{"compound": "NiS2", "space_group": "P21/c, #14", "system": "two-dimensional crystal, 2 layers", "method": "vdW-DF3-opt2", "ionization potential [eV]": 5.23}
{"compound": "SrSnS3", "space_group": "R-3, #148", "system": "(11-20) surface, 13.6 Å film", "method": "PBEsol", "ionization potential [eV]": 5.91}
{"compound": "BaSnO3", "space_group": "R-3, #148", "system": "(11-20) surface, 11.4 Å film", "method": "HSE12", "ionization potential [eV]": 6.84, "observed": "BaSnO3 (Pm-3m): ionisation energy 7.01 eV"}
{"compound": "HfPdSi", "space_group": "P21/m, #11", "system": "(010) surface, 3.9 Å film", "method": "HSE06", "ionization potential [eV]": 4.73}
{"compound": "Cu2CdIn2Se5", "space_group": "Cm, #8", "system": "(010) surface, 8.3 Å film", "method": "r2SCAN", "ionization potential [eV]": 5.05}
{"compound": "FrAuI2Cl", "space_group": "I4/mmm, #139", "system": "(100) surface, 8.1 Å film", "method": "HISS", "ionization potential [eV]": 6.85}
{"compound": "BaSn2O3", "space_group": "Imma, #74", "system": "(001) surface, 5.1 Å film", "method": "r2SCAN", "ionization potential [eV]": 4.47}
{"compound": "SrAg2GeS4", "space_group": "I222", "system": "(001) surface, 11.4 Å film", "method": "optB88-vdW", "ionization potential [eV]": 5.28}
{"compound": "ordered PbSe0.5Te0.5", "space_group": "P4/nmm, #129", "system": "(101) surface, 8.4 Å film", "method": "PBEsol", "ionization potential [eV]": 4.41}
{"compound": "Sr2AuBi", "space_group": "Fm-3m, #225", "system": "(110) surface, 13.9 Å film", "method": "HSE06", "ionization potential [eV]": 3.24}
{"compound": "CdGeBr4", "space_group": "C2/m, #12", "system": "two-dimensional crystal, 2 layers", "method": "N12", "ionization potential [eV]": 6.28}
{"compound": "MgCu2SiS4", "space_group": "I-42m, #121", "system": "(100) surface, 13.4 Å film", "method": "r2SCAN", "ionization potential [eV]": 5.68}
{"compound": "LiCaAs", "space_group": "P4/nmm, #129", "system": "(001) surface, 13.7 Å film", "method": "r2SCAN", "ionization potential [eV]": 2.68}
{"compound": "RbNa2Bi", "space_group": "Pmmn", "system": "(010) surface, 10.8 Å film", "method": "vdW-DF", "ionization potential [eV]": 2.25}
{"compound": "BSe", "system": "boron-site aluminum (AlB) in a sheet, 1 in 32", "method": "r2SCAN+D3(BJ)-ATM", "ionization potential [eV]": 5.82}
{"compound": "In2Te3", "space_group": "P1, #1", "system": "two-dimensional crystal, 3 layers", "method": "HSE06+D3(BJ)", "remark": "doubtful", "ionization potential [eV]": 5.71}
{"compound": "InGaNAs", "space_group": "R3m, #160", "system": "(11-20) surface, 7.4 Å film", "method": "r2SCAN", "ionization potential [eV]": 5.02}
{"compound": "SrCuCo2F8", "space_group": "Cmmm, #65", "system": "(010) surface, 7.2 Å film", "method": "HISS", "ionization potential [eV]": 8.11}
{"compound": "Hf2PtSe3Te3", "space_group": "Cm", "system": "sheet, 1 layer", "method": "HSE12s", "remark": "doubtful: this k-mesh is coarse for a metal", "ionization potential [eV]": 5.19}
{"compound": "MgAgP", "space_group": "F-43m", "system": "(110) surface, 10.7 Å film", "method": "HSE06", "ionization potential [eV]": 4.46}
{"compound": "Al3PAs2", "space_group": "Imm2, #44", "system": "(010) surface, 6.0 Å film", "method": "PBE0@PBE", "ionization potential [eV]": 6.36}
{"compound": "In4GaNAs4", "space_group": "I-4, #82", "system": "(100) surface, 4.5 Å film", "method": "HSE03", "ionization potential [eV]": 4.92}
{"compound": "Cd4HgS4Se", "space_group": "Cm", "system": "(010) surface, 6.2 Å film", "method": "SOGGA", "ionization potential [eV]": 5.66}
{"compound": "ordered Sn0.2Ge0.8S0.4Te0.6", "space_group": "R3m, #160", "system": "(11-20) surface, 8.1 Å film", "method": "PBEsol", "ionization potential [eV]": 4.76}